Computed values

We ran SevenNet-l3i5 (machine-learned potential) on trigonal ordered Si0.25Ge0.75 (space group P3m1) and found that its minimum optical phonon frequency ω_min at the Γ point (imaginary modes negative) is 53.20 1/cm.
When hexagonal TiAl (space group P-6m2) (-3% biaxial strain in (0001), no Poisson relaxation) is calculated with EAM (force field), the minimum optical phonon frequency ω_min at the Γ point (imaginary modes negative) is 115.4 1/cm.